First-principles data

| compound | space group | case | functional | result |
|---|---|---|---|---|
| GaAl2As2Sb | Imm2 | +3.6% biaxial strain in the (010) plane | PET-OMAD-S (machine-learned potential) | average κL at 300 K 20.94 W/m·K; average κL at 300 K (isotopically pure) 21.21 W/m·K |
| Ba2STe | P4/mmm | - | PBEsol | relative energy E_rel (reference: R-3m structure) 59.30 meV atom⁻¹ |
| Pt₂InTe₃ | P-3m1, trigonal | - | PBEsol | electrical resistivity at 300 K 17.6 uOhm cm |
| TiHfN₂O | I4mm, tetragonal | +1.6% biaxial strain in the (110) plane | PBEsol | atomic volume 15.8 A^3/atom |
| Al₅Rh₃Ru₂ | P4/mmm, tetragonal | - | PBEsol | elastic tensor component C33 375.1 GPa; elastic tensor component C44 121.6 GPa; VRH Poisson's ratio 0.263; longitudinal wave velocity of the polycrystalline aggregate 6.795 km/s; aggregate shear-wave velocity VS 3.853 km/s; Debye temperature (elastic) 540.8 K |
| Al₆GaP₄As₃ | R3m, rhombohedral | -2% biaxial strain in the (11-20) plane | PBEsol | frequency of the lowest Γ-point optical mode (negative values denote imaginary frequencies) 42.96 1/cm; relative permittivity εr (electronic contribution, averaged over directions) 9.089; n_avg (long-wavelength limit, mean over directions) 3.015 |
| BiAgOSe | P4/nmm, tetragonal | - | MACE-MPA-0+D3(BJ) (machine-learned potential) | formation energy per atom -0.78 eV atom⁻¹ |
| MgAg2SiS4 | P-42m | - | LDA | atomic volume 20.3 A^3/atom |
| GaCo₂Ti₃ | P4/mmm, tetragonal | - | MACE-MPA-0 (machine-learned potential) | elastic tensor component C44 52.53 GPa; VRH Poisson's ratio 0.352; longitudinal wave velocity of the polycrystalline aggregate 5.658 km/s; aggregate shear-wave velocity VS 2.706 km/s; Debye temperature (elastic) 375.4 K |
| YBaS₂F | P4/mmm, tetragonal | - | PET-MAD-S 1.6+D3(BJ) (machine-learned potential) | isotropic shear modulus μ (Hill approximation) 38.19 GPa; Young's modulus E in the Hill approximation 96.32 GPa; elastic tensor component C11 148.2 GPa; elastic tensor component C12 30.20 GPa; elastic tensor component C13 19.67 GPa; elastic tensor component C33 169.4 GPa |
| ordered ScTe₀.₅Se₁.₅ | P1, triclinic | - | r2SCAN | atomic volume 26.2 A^3/atom |
| GeSn4S5 | R-3m | - | PBEsol | calculated Eg 0.00 eV |